Simulation summary

crystal & symmetry & system & theory & remark & result \\
\hline
CsZr2(AsO4)3 & #198 & - & r2SCAN meta-GGA & - & modulus of rigidity (G) 43 GPa; elastic modulus (E) 107 GPa \\
LiGeNbO5 & Pnma & - & r2SCAN meta-GGA & - & bulk modulus 105 GPa \\
CsNdTe2 & Fd-3m & - & HSE06 hybrid DFT & 4f levels left out & calculated E_gap 1.66 eV \\
Li8Ag31AuF40 & #1 & (011) face & r2SCAN meta-GGA & may be polar & surface energy per unit area 0.52 J/m2 \\
LiMg4GaF12 & #109 & - & r2SCAN meta-GGA & - & calculated density 3.46 g/cc; decomposition energy (negative if stable) 15 meV per atom; atomization energy per atom 4.77 eV per atom \\
Co3NiCu8 & #156 & (0001) face, slab: large & RPBE & - & adsorption energy of atomic hydrogen at the GGA-RPBE level -0.08 eV; adsorption energy of atomic sulfur at the GGA-RPBE level -0.83 eV; RPBE adsorption energy difference E_ads(H) − E_ads(S) 0.75 eV \\
Rb2Ir2PtGe3 & #63 & - & r2SCAN, harmonic & - & min ω_opt(Γ) (r2SCAN, < 0 if imaginary) 29 1/cm; r2SCAN maximum zone-center phonon frequency without the nonanalytic correction 244 1/cm; ω_min at cell-doubling q-points (r2SCAN, negative if imaginary) 13 1/cm; wavenumber of the largest imaginary mode at the r²SCAN level (written as negative, 0 if absent) 0 1/cm; ω_max (r2SCAN) 245 1/cm; average phonon frequency ⟨ω⟩ calculated with r2SCAN 138 1/cm \\
Na2Ba4C12H7 & #164 & - & r2SCAN+rVV10 & - & V/N 14.3 Å^3/atom \\
copper(I) perrhenate (CuReO4) & #63 & - & r2SCAN meta-GGA & - & V/N 13.7 Å^3/atom \\
PtGa5Al3O14 & #1 & - & r2SCAN meta-GGA & - & calculated density 6.45 g/cc; decomposition energy (negative if stable) 34 meV per atom; atomization energy per atom 5.32 eV per atom \\
ScHf4TaSi4 & #128 & - & r2SCAN meta-GGA & - & magnetic moment 0.00 μB per atom \\
Zr3AlGe2Si3 & #43 & (310) face & r2SCAN meta-GGA & - & work function Φ 4.05 eV \\
BaMg5Ge3 & Pnma & - & r2SCAN meta-GGA & - & magnetic moment 0.00 μB per atom \\
CaInPTe & #186 & - & r2SCAN+rVV10 & - & magnetic moment 0.00 μB per atom \\
NaMgSbO4 & #122 & - & r2SCAN meta-GGA & - & magnetic moment 0.00 μB per atom \\
Re2B3 & R-3m & - & r2SCAN meta-GGA & - & calculated E_gap 0.00 eV \\